Calculated properties

Calculations on a short-circuited TiB2(0001)/ZrO2(001)/TiB2(0001) capacitor with a polar Pca2_1 film and B-terminated electrodes (8 cation layers thick, AlB2-type TiB2 strained to match the film, abrupt interfaces, single domain, polarization referenced to cubic fluorite) with r2SCAN+rVV10 (remark: not checked against measurements) yield an out-of-plane zero-field polarization of the structure in the film's middle (counted from cubic fluorite) of 62.9 μC/cm², an electric displacement field in the film's middle of 64.7 μC/cm², an out-of-plane strain in the film's middle (relative to the bulk at the same in-plane lattice) of -0.7 % and a mean out-of-plane polar cation-anion offset in the bulk of 0.29 Å.
Calculations on a Ta atom (in Cl4Ta; bonded to 4 Cl, and to N of the surface) of the adsorbed product of the step N-H* + TaCl5 → N-TaCl4* + HCl on (0001)-oriented β-Si3N4 with surface concentrations of 6.0 × 10¹⁴ NH2/cm² and 6.0 × 10¹⁴ NH/cm² (adsorbed at an areal density of 0.67/nm²) with PBEsol ΔSCF on r2SCAN+rVV10 geometries (remark: its lab check passed, but had no case like this; its calibration, in a metal, may not carry over; the product may have lower forms; less sure for a transition metal in a compound) yield a core-level Ta 4f7/2 binding energy (from the vacuum level of the adsorbate-free surface, calibrated to one measured line) of 28.87 eV.
Calculations on a normal Ge–Ge bond carrying an added N atom close to the Ge(001)/GeO2 interface (1.1 angstroms inside the germanium from interface 1) with TASK (remark: one site in one model; a metastable level in HSE06; a nearby site is lower; a lower state of another sort isn't counted; the same calculation in HSE06 missed its lab check) yield a transition level above valence band of Ge (0/-1) of 0.23 eV.
With r2SCAN+rVV10, we obtain for tetragonal (P42/nmc) ZrO2 co-doped with 6.25 at.% Y and 6.25 at.% V (cation basis) (zero stress, one Zr28Y2V2O64 special quasirandom structure (SQS)) (remark: this method missed its lab check) an energy relative to the polar Pca21 phase of -37.9 meV per formula unit.
With r2SCAN-D4/SMD//B3LYP-D4, we obtain for Hf–N bond cleavage in HfF3-NH2 (a cluster model of an oxidized hafnium nitride surface) by HCl in aqueous solution (extra explicit H2O: 3, etchant: 1 mol/L, preassociated, pathway: metal binds incoming ligand first) (remark: this method missed its lab check; the metal has fewer neighbors than in many solids, so may react far more easily than its film; the metal may hold too few waters; ωB97M-V's barriers on metals are below measured ones) a Gibbs energy barrier at 25 °C (largest rise from the reactants or any minimum reached first) of 44.9 kJ/mol and a log10 of the Eyring rate per bond in s⁻¹ (25 °C, 1 mol/L of preassociated etchant) of 4.9.
With r2SCAN ΔSCF, we obtain for an In atom (neighbours O at 2.10, 2.11, 2.12 and 2.16 Å; H at 1.99 Å; nearest metal In at 3.09 Å; 1.99 Å from the defect) at an O vacancy holding two H (charge 0; as two H on metals; the missing O was bonded to 4 In; nearest metals In at 2.0 Å, In at 2.2 Å, In at 2.3 Å, In at 2.4 Å and In at 3.3 Å) in In2O3 in the amorphous state (remark: not checked against measurements; a learned potential made the glass) a core-level In 3d binding-energy shift (relative to its element's mean in the defect-free film) of 0.31 eV.
With PBEsol on HSE06 geometries, we obtain for Rh on Sn's site in rutile SnO2 [P42/mnm] (charge +1, spin 1, about D2h symmetry, nucleus: Sn with 6 O at 2.05 to 2.14 Å, 3.72 Å from the atom with the most spin, mean of 4 alike) (remark: the isotropic part lacks core polarization) an isotropic ¹¹⁹Sn hyperfine coupling a of 15.8 MHz and an axial ¹¹⁹Sn hyperfine coupling b (A∥ = a + 2b) of -0.98 MHz.
Calculations on the reaction Hf(N(CH3)2)3(NH2)(Cp)* → Hf(N(CH3)2)3Cp(NH)* + H* on Hf/N-terminated HfN(100) with r2SCAN+rVV10//rev-vdW-DF2 (remark: this method puts whole depositions too far uphill) yield a reaction energy (each species adsorbed separately) of -1.06 eV.
Calculations on inward migration of P at the TaSi2(10-12) surface with Si termination (1.0 P atoms per nm², from the lowest-energy adsorption site to the lowest-energy subsurface site at depth ≤ 2.15 Å) with BEEF-vdW + harmonic transition-state theory on rescaled rev-vdW-DF2 geometries and vibrations (remark: not checked against measurements; rough, as the saddle is mainly a motion of other atoms) yield a log10 of the rate constant in s⁻¹ (200 °C) of -34.7, a log10 of the rate constant in s⁻¹ (300 °C) of -26.4 and a log10 of the rate constant in s⁻¹ (400 °C) of -20.6.
Calculations on CH2OH(ads) → HCHO(ads) + H(ads) on Al/Cu-terminated η2-CuAl(001) in the b < c < a axis setting with rev-vdW-DF2 (remark: not checked against measurements) yield a reaction energy (each species adsorbed separately) of -0.39 eV.
Calculations on the Sc–Cl complex (Sc_Si–Cl_C) in 4H-SiC [P6_3mc] (4H polytype, charge +1, spin 1/2, on the quasi-cubic site of C and the quasi-cubic site of Si, about Cs symmetry, nucleus: Cl with 3 Si at 2.24 to 2.53 Å and 1 Sc at 2.49 Å, part of the defect, 2.53 Å from the atom with the most spin) with DD-PBE0 on HSE06 geometries (remark: the sign means little, as η is near 1) yield a quadrupole coupling eQVzz/h of ³⁵Cl of 15.6 MHz.
With optB88-vdW//rev-vdW-DF2, we obtain for the SiH2Br adsorbate on the Si termination of HfSi(210) (axis convention b < c < a) (remark: the same calculation in rev-vdW-DF2 missed its lab check) a formation energy (against SiH4(g), HBr(g) and H2(g)) of -2.21 eV.
Calculations on one Xe atom in SiO2 (amorphous, ordinary density, from bond switching) (at one cell's bottleneck, in a ring of 7 Si and 7 O atoms, centred 2.21 Å from the nearest atom of the undisturbed glass, closest contact Xe to O 2.74 Å, at the transition state) with r2SCAN+rVV10 (remark: the glass is a bond-switching model) yield a Bader charge of Xe of 0.06 e, a largest displacement of an atom of the glass of 0.63 Å and a strain energy of the glass of 0.95 eV.
With HSE06, we obtain for an O atom (bonded to 3 Hf at 2.09 to 2.34 Å and 1 In at 2.38 Å; 2.5 Å from the defect's centre; 0.5 Å into the amorphous HfO2 from the interface) at an O vacancy (charge +2; 2.0 Å into the amorphous HfO2 from the interface) in a stack of amorphous InGa3Zn2O8 capped with amorphous HfO2 (remark: one small model of the interface) an intrinsic-atomic-orbital (IAO) charge of O (ground state) of -0.81 e.
Calculations on a Zn atom (bonded to 4 O; 2.99 Å from the defect) at an O vacancy with two H 3.6 and 3.9 Å away (charge +2; as one H on metal and a hydroxyl; the missing O was bonded to 1 In and 3 Zn; the metals nearest to the vacant site are Zn at 1.7 Å, Zn at 2.2 Å, Zn at 2.2 Å, In at 2.5 Å and Zn at 3.0 Å) in amorphous InGaZnO_x (In/Ga/Zn molar ratio 2/1/3) with LAK on r2SCAN geometries (remark: such values missed their lab check; a learned potential made the glass; the sign means little, as η is near 1) yield a quadrupole coupling C_Q of ⁶⁷Zn of -18.1 MHz.
Calculations on an ordered monolayer of the thiol C11H24S (R-SH → RS* + H*, R = undecyl, H* on a surface anion) on bare rutile TiO2(110) (packing density 2.61 molecules/nm², 1 per supercell) with BEEF-vdW on rev-vdW-DF2 geometries (remark: not checked against measurements; sensitive to the slab's thickness) yield a reaction energy per molecule (from the uncoated surface and the gas, negative if favourable) of -1.09 eV.